Computed values

Compound & Space group & System & Functional & max. elastic dipole eigenvalue P_max [eV] \\
\hline
NiSi & Pnma & interstitial H, MnP type structure, 96-site supercell & r²SCAN & 4.8 \\